{"compound": "NaLuGeS4", "space_group": "P21", "method": "r2SCAN", "calculated electronic band gap [eV]": 2.78}
{"compound": "scheelite-type BiLiF4", "method": "r2SCAN", "mass density [g/cc]": 6.23, "E_hull (compound itself excluded from the hull) [meV per atom]": -1, "cohesive energy (E_coh) [eV atom⁻¹]": 4.03}
{"compound": "BaCsH3", "space_group": "P4/mbm, no. 127", "method": "time-dependent LDA", "energy of the dominant peak in the electron energy-loss spectrum from time-dependent DFT [eV]": 20.3}
{"compound": "TcAgO4", "space_group": "Pmn2_1, no. 31", "method": "PBEsol", "mass density [g/cc]": 4.94}
{"compound": "Li6PbSi", "space_group": "P3m1", "method": "PBEsol", "ΔEf [eV atom⁻¹]": -0.22}
{"compound": "PbGeBr2Cl2", "space_group": "Pm", "method": "optB86b-vdW", "ΔEf [eV atom⁻¹]": -0.92}
{"compound": "NH4Hg2I3", "space_group": "P-42m, no. 111", "method": "HSE06+D3", "calculated Eg^dir [eV]": 0.43, "mass density [g/cc]": 5.30}
{"compound": "BiAgCs2Br6", "space_group": "I4/m, no. 87", "method": "r2SCAN+rVV10", "electron density-of-states effective mass [m₀]": 0.82, "effective electron mass mn* in the direction of lowest mass [m₀]": 0.32, "largest principal value of the conduction-band effective mass tensor [m₀]": 0.33, "vertical energy gap from the conduction band edge to the next band up [eV]": 2.12, "valence-band DOS effective mass [m₀]": 0.91, "hole effective mass in the lightest direction [m₀]": 0.34}
{"compound": "Lu4O5S", "space_group": "P-3m1, no. 164", "method": "rev-vdW-DF2", "average volume per atom [Å³/atom]": 14.1}
{"compound": "LuRbS2", "space_group": "R-3m, no. 166", "method": "r2SCAN", "remark": "without LO-TO splitting", "ω_max(Γ) [cm⁻¹]": 286}
{"compound": "antifluorite Be2C", "method": "PBEsol, Reuss's bound at 300 K", "BR (300 K, PBEsol) [GPa]": 195.1}
{"compound": "hexagonal GaS", "method": "r2SCAN with independent particles and vdW-DF-cx's gap, where absorption reaches 1 per μm", "remark": "by direct transitions alone, 0.52 eV above the indirect gap", "threshold energy hν for an absorption coefficient of 1 per micron [eV]": 2.10}
{"compound": "AgCs", "space_group": "Fm-3m, no. 225", "method": "r2SCAN", "mass density [g/cc]": 3.64, "cohesive energy (E_coh) [eV atom⁻¹]": 1.61}
{"compound": "Cu2IBr", "space_group": "Pnma", "method": "HSE06", "calculated electronic band gap [eV]": 2.72}
{"compound": "Ba2Ni9B6", "space_group": "R-3c", "method": "r2SCAN", "solar absorption efficiency of a flat surface [%]": 48, "plasmonic figure of merit −ε′/ε″ at 800 nm": 0.00, "800 nm reflectivity [%]": 53, "luminous transmittance in daylight (10 nm film) [%]": 30, "ΔR between polarizations at 800 nm [points]": 11, "second-highest principal plasma energy divided by the highest": 0.70}
{"compound": "Sr6Si2NH", "space_group": "P4/m", "method": "r2SCAN", "electron density-of-states effective mass [m₀]": 0.84, "effective electron mass mn* in the direction of lowest mass [m₀]": 0.33, "largest principal value of the conduction-band effective mass tensor [m₀]": 0.79, "vertical energy gap from the conduction band edge to the next band up [eV]": 0.05, "valence-band DOS effective mass [m₀]": 0.79, "hole effective mass in the lightest direction [m₀]": 0.19}